Relaxed structures from a DFT study of gaseous YCl3(thf); name: trichloro(tetrahydrofuran)yttrium

They can include metastable forms and fragments. An ion may have rearranged or come apart. Learned potentials proposed many of the starting structures.

The neutral form of YCl3(thf) (4 C, 3 Cl, 8 H, 1 O and 1 Y atoms, singlet), relaxed in ωB97X-D3(BJ):
17
pbc="F F F"
Y -2.185 -1.676 0.5
Cl -3.224 -1.675 -1.735
Cl -0.857 -3.62 1.22
Cl -3.157 -0.321 2.312
C 0.997 1.286 -0.923
C 1.622 0.758 0.373
C 0.43 0.142 1.092
O -0.459 -0.297 0.018
C 0.004 0.19 -1.276
H 0.47 2.236 -0.742
H 1.733 1.448 -1.724
H 2.377 -0.012 0.152
H 2.1 1.543 0.975
H 0.677 -0.739 1.702
H -0.129 0.868 1.702
H -0.877 0.522 -1.841
H 0.479 -0.652 -1.804

The cation of YCl3(thf) (4 C, 3 Cl, 8 H, 1 O and 1 Y atoms, charge +1, doublet), relaxed in ωB97X-D3(BJ):
17
pbc="F F F"
Y -1.993 -1.65 0.737
Cl -2.971 -2.647 -1.391
Cl -1.509 -2.721 2.824
Cl -4.169 -0.664 -0.146
C 0.899 1.463 -0.769
C 1.86 0.628 0.081
C 0.925 -0.107 1.025
O -0.304 -0.32 0.22
C -0.254 0.504 -1.011
H 0.553 2.351 -0.216
H 1.344 1.803 -1.714
H 2.419 -0.086 -0.544
H 2.587 1.24 0.633
H 1.278 -1.094 1.355
H 0.637 0.498 1.897
H -1.236 0.985 -1.128
H -0.068 -0.181 -1.852

The anion of YCl3(thf) (4 C, 3 Cl, 8 H, 1 O and 1 Y atoms, charge -1, doublet), relaxed in ωB97X-D3(BJ):
17
pbc="F F F"
Y -2.325 -1.116 1.099
Cl -3.473 -0.495 -1.082
Cl -0.243 -2.607 1.102
Cl -4.036 -2.535 2.281
C 1.256 0.689 -1.207
C 1.731 0.414 0.223
C 0.496 0.777 1.037
O -0.627 0.432 0.202
C -0.192 0.21 -1.159
H 1.302 1.768 -1.43
H 1.841 0.155 -1.972
H 1.953 -0.656 0.354
H 2.614 1.003 0.515
H 0.407 0.221 1.981
H 0.441 1.858 1.257
H -0.878 0.752 -1.824
H -0.267 -0.868 -1.375

The neutral form of YCl2(thf) (4 C, 2 Cl, 8 H, 1 O and 1 Y atoms, doublet), relaxed in ωB97X-D3(BJ):
16
pbc="F F F"
Y -0.304 -2.696 1.302
Cl 1.899 -3.612 0.653
Cl -2.618 -3.047 0.51
C -0.537 1.575 -0.363
C 0.85 1.119 -0.827
C 1.211 0.076 0.218
O -0.064 -0.558 0.544
C -1.182 0.274 0.097
H -1.122 2.06 -1.157
H -0.448 2.281 0.477
H 0.795 0.657 -1.826
H 1.585 1.935 -0.865
H 1.608 0.529 1.14
H 1.893 -0.713 -0.127
H -1.689 -0.266 -0.716
H -1.878 0.386 0.94

The cation of YCl2(thf) (4 C, 2 Cl, 8 H, 1 O and 1 Y atoms, charge +1, singlet), relaxed in ωB97X-D3(BJ):
16
pbc="F F F"
Y -0.262 -2.618 1.28
Cl 1.677 -3.706 0.41
Cl -2.446 -3.254 0.564
C -0.532 1.581 -0.391
C 0.856 1.098 -0.823
C 1.22 0.119 0.276
O -0.073 -0.519 0.626
C -1.198 0.313 0.118
H -1.105 2.03 -1.213
H -0.451 2.327 0.415
H 0.813 0.585 -1.797
H 1.59 1.912 -0.898
H 1.589 0.62 1.183
H 1.909 -0.684 -0.024
H -1.687 -0.268 -0.678
H -1.897 0.466 0.952

The anion of YCl2(thf) (4 C, 2 Cl, 8 H, 1 O and 1 Y atoms, charge -1, singlet), relaxed in ωB97X-D3(BJ):
16
pbc="F F F"
Y -1.615 3.224 0.631
Cl -2.137 1.334 2.176
Cl -0.228 3.685 -1.389
C 1.091 0.145 -0.16
C 0.645 -0.863 0.924
C -0.486 -1.644 0.236
O -0.244 -1.519 -1.163
C 0.157 -0.161 -1.339
H 0.994 1.192 0.165
H 2.143 -0.015 -0.445
H 1.472 -1.535 1.203
H 0.283 -0.362 1.834
H -0.507 -2.717 0.482
H -1.466 -1.198 0.49
H -0.73 0.5 -1.316
H 0.63 -0.065 -2.327
